Crystal	Symmetry	System	Theory	Remark	Calculated band gap [eV]	lab value
CdCa2O3	Immm, no. 71	(001)-oriented surface, 10.0 Å film	HISS	-	3.19	-
Al2Ga3P2Sb3	Cm, no. 8	(010)-oriented surface, 4.1 Å film	N12-SX	-	2.16	-
Au2Nb3	-	(110) surface slab, about 10 Å thick	HSE06	-	0.00	-
V3HfC4	R-3m, no. 166	(11-20)-oriented surface, 6.0 Å film	r2SCAN+SOC	-	0.00	-
Hf3S2SeTe3	P31m, no. 157	two-dimensional crystal, 2 layers	sX-LDA	doubtful: the gap is so narrow that the bands may be crossed or inverted	0.08	-
TaAu	-	(101) film, about 12 Å thick ({111} on the underlying cubic axes), with Nb for the outermost Ta	PBEsol+DMFT	-	0.00	-
YGa6	P4/nbm	(101) surface, 9.2 Å film	LDA	-	0.00	-
Cr6ZrP4	P-6m2, no. 187	-	r²SCAN	-	0.00	-
KGeNO	Pca21, no. 29	(100)-oriented surface, 8.6 Å film	HSE06	-	3.57	-
Sn2W2Te3S5	P1, no. 1	-	optB88-vdW	-	0.00	-
Cs2Se	Fdd2	(010) surface, 14.4 Å film	HSE06	-	2.30	-
TiHfS2Se2	P2/m, no. 10	two-dimensional crystal, 1 layer	LDA	-	0.00	-
Ga-III	I4/mmm, no. 139	(001)-oriented surface, 11.2 Å film	HSE06	-	0.00	bulk Ga (phase not stated): band gap = 0 eV (a metal, no gap)
PbSnFe10	C2/m, no. 12	-	r²SCAN	-	0.00	-
Hf4Zr2GaSb2	Amm2	-	HISS	-	0.00	-
AlGa3Se2S2	Cm, no. 8	-	HSE06+D3(BJ)	-	1.99	-
Cu3Sr2O5	Cmmm, no. 65	(100)-oriented surface, 7.8 Å film	BLYP	-	0.00	-
ZnLaSi	I41md, no. 109	(110)-oriented surface, 7.5 Å film	OFR2	-	0.00	-
Ca2PdIn	P4/mmm	(110) surface, 7.4 Å film	HSE06	-	0.00	-
Sc3Pt2	-	(10-10) film, about 12 Å thick, with Ag for the outermost Pt	HSE12s	-	0.00	-
IrSnSe	P21/c	(110) surface, 8.6 Å film	HSE06	-	0.00	-
NiPt4	I4/m, no. 87	(110)-oriented surface, 12.9 Å film	HSE06	-	0.00	-
LaAg2Zn2	I4/mmm	(100) surface, 8.5 Å film	HSE12s	-	0.00	-
Cu4Y4O4SeS3	I4mm, no. 107	-	r²SCAN	-	1.90	-